First-principles data

Sr3O(O2)2 [Imm2]; DFT-r2SCAN; crystallographic density Dx 4.70 g/cm3
CuBi [Pmma]; rev-vdW-DF2; crystallographic density Dx 10.32 g/cm3; energy above the convex hull of competing phases 57 meV per atom; total DOS at the Fermi energy 0.35 per eV per atom
NaSnVO4 [Cmcm]; r2SCAN+rVV10; crystallographic density Dx 4.10 g/cm3; energy above the convex hull of competing phases 104 meV per atom; cohesive energy per atom 5.14 eV atom⁻¹
CaAuBi [P6_3/mmc]; DFT-r2SCAN; crystallographic density Dx 9.03 g/cm3; cohesive energy per atom 3.32 eV atom⁻¹; total DOS at the Fermi energy 0.058 per eV per atom